First-principles data

* Pd6Se7Cl (P21/m), intermediate pair: DFT-r2SCAN minimum Cl–Cl separation 4.828 Å
* Ni6V6O19Cl2 (P1), intermediate pair: DFT-r2SCAN (remark: doubtful) minimum Cl–Cl separation 3.519 Å